Simulation summary

TiNbPdZn (P4mm), neutral vacant Zn site, vs. pure elements, 32 atoms/cell; PBEsol; energy of formation: 2.0 eV
Ba2AgCuTe2F2 (P-4m2), neutral F vacancy (site 2 of 2), 32-atom cell, from the pure elements; HSE06 (remark: doubtful: it includes the strain energy of another functional's geometry); energy of formation: 6.3 eV
Ti2GeN (R-3m), neutral Ge vacancy, 28-atom cell, from the pure elements; PET-OMAD-S (machine-learned potential); energy of formation: 1.9 eV
Hf₂Zr₂NbS₁₀ (P-3m1), neutral vacant S site (site 3 of 5), vs. pure elements, 45 atoms/cell; r2SCAN+SOC (remark: doubtful: it includes the strain energy of another functional's geometry); energy of formation: 4.3 eV
Hg3Zn5S3Se5 (P3m1), neutral Se-on-Zn antisite (site 4 of 5), 48-atom cell, from the pure elements; r2SCAN; energy of formation: 3.2 eV
CdSnSiO₅ (C2/c), neutral vacant Si site, vs. pure elements, 48 atoms/cell; r2SCAN+rVV10; energy of formation: 13.5 eV
Rb₃KAg₂P₂ (Pm), neutral K antisite on the Rb site (site 1 of 3), vs. pure elements, 32 atoms/cell; LDA (remark: doubtful: it includes the strain energy of another functional's geometry); energy of formation: 0.0 eV
LaZrGe (P4/nmm), neutral native La interstitial, vs. pure elements, 24 atoms/cell; r2SCAN+D3(BJ)+SOC (remark: doubtful: it includes the strain energy of another functional's geometry); energy of formation: 1.4 eV
Ge₄Si₃C₃ (Cm), neutral vacant Si site (next to 4 Ge), vs. pure elements, 30 atoms/cell; MS2 (remark: doubtful: it includes the strain energy of another functional's geometry); energy of formation: -1.0 eV
ordered In₀.₆₂₅Al₀.₃₇₅Sb (Cm), neutral vacant Sb site (site 6 of 8), vs. pure elements, 48 atoms/cell; MACE-MPA-0 (machine-learned potential); energy of formation: 1.4 eV
Mg₂TiRh₄In (P4/mmm), neutral vacant Rh site, vs. pure elements, 32 atoms/cell; HSE06 (remark: doubtful: it includes the strain energy of another functional's geometry); energy of formation: 2.3 eV
LaRh₆Si₃Sb (P-6m2), neutral vacant Si site, vs. pure elements, 33 atoms/cell; PBEsol; energy of formation: 3.6 eV